Calculated properties

When Cd<sub>3</sub>Be<sub>2</sub>STe<sub>4</sub> (Imm2, no. 44) (under 6 GPa pressure) is calculated with DFT (r2SCAN), the static ε<sub>r</sub> is 9.8.
When Al<sub>3</sub>Ga<sub>2</sub>P<sub>4</sub>As (Imm2, no. 44) (under 2 GPa pressure) is calculated with DFT (r2SCAN), the average volume per atom is 20.4 Å³ per atom.
When In<sub>2</sub>GaAlZn<sub>4</sub>Ba<sub>2</sub> (Amm2, no. 38) is calculated with PET-MAD-S 1.6 (machine-learned potential), the softest optical mode frequency at q = 0 (negative if unstable) is 26.34 1/cm.
When Ga3AlP4 (P-43m) is calculated with PBEsol+SOC, the average volume per atom is 20.2 Å³ per atom.
When defect chalcopyrite Al<sub>2</sub>CdS<sub>4</sub> (I-4, no. 82) is calculated with DFT (LDA) (remark: doubtful), the directionally averaged hole effective mass (harmonic mean) is 0.600 m₀.
We ran hybrid DFT (HSE06) on AlHf<sub>2</sub>SiGe (Imm2, no. 44) and found that its near-Fermi-level density of states (DOS, window half-width ≈ 0.2 eV) is 0.324 states/eV per atom, its Voigt–Reuss–Hill shear modulus is 76.78 GPa, its aggregate Young's modulus Y (VRH) is 194.0 GPa, its Voigt-Reuss-Hill Poisson ratio ν<sub>VRH</sub> is 0.263, its v<sub>L</sub> (polycrystal) is 5.055 km/s and its isotropic aggregate V<sub>S</sub> is 2.865 km/s.
When TiGa<sub>2</sub>Al<sub>2</sub>O<sub>8</sub> (C2/m, no. 12) is calculated with DFT-PBEsol (remark: doubtful), the effective mass of electrons is 2.00 m₀.
When CuAu<sub>3</sub> (P4/mmm, no. 123) is calculated with DFT-PBEsol, the formation energy from the elements is -0.04 eV per atom. As measured, CuAu3 (phase not stated) has a formation enthalpy of -16.1 kJ/mol, or -0.0417 eV/atom (298 K).
When AuIrY<sub>2</sub>C (P4/mmm, no. 123) is calculated with MS0, the near-Fermi-level density of states (DOS, window half-width ≈ 0.2 eV) is 0.284 states/eV per atom.
We ran optPBE-vdW on ZnMgTe<sub>2</sub> (P3m1, no. 156) and found that its formation energy from the elements is -0.69 eV per atom.
When Al<sub>3</sub>Fe<sub>3</sub>Pt<sub>2</sub>RuTi<sub>3</sub> (Imm2, no. 44) is calculated with vdW-DF-cx, the total magnetic moment per atom is 0.06 μB/atom.
We ran SCAN+rVV10 on Ga<sub>3</sub>AlNbZr (R3m, no. 160) and found that its near-Fermi-level density of states (DOS, window half-width ≈ 0.4 eV) is 0.346 states/eV per atom and its mixing energy relative to ZrNbAl<sub>4</sub> and ZrNbGa<sub>4</sub> in the F-43m structure is -36.59 meV/atom.